DFT results

Mg3N2 (space group No. 194), +3% biaxial strain in the (0001) plane by r²SCAN -> lowest optical phonon at the zone centre (negative if imaginary) 146.4 cm⁻¹
Mn5SbAs4 (space group No. 71) by r²SCAN -> volume 18.8 Å³ per atom